Calculated properties

α-cristobalite SiO2(101) with 4.9 single silanols per nm², reaction O-SiH3* + OH → O-SiH2(OH)* + H (ligand's substitution by a radical; following O-H* + SiH3(NiPr2) → O-SiH3* + HNiPr2; the grafted Si is bonded to one O of the surface), 1.63 nm² cell by r²SCAN+rVV10 -> E_HOMO (slab, vs. vacuum, before reaction) -8.12 eV, E_LUMO − E_vac of the slab before reaction -1.52 eV, slab HOMO energy vs. vacuum after reaction (any gas-phase product removed) -8.13 eV, lowest unoccupied orbital energy of the slab on the vacuum scale after the step, once any gaseous product has left -1.51 eV